Calculated properties

TiAl3-type Pd3V / r2SCAN meta-GGA / nearest neighbours (Pd–Pd) 2.72 Å / nearest neighbours (V–Pd) 2.72 Å
CHfZr (C2/m) / r2SCAN meta-GGA / nearest neighbours (Hf–C) 2.28 Å / nearest neighbours (Zr–C) 2.29 Å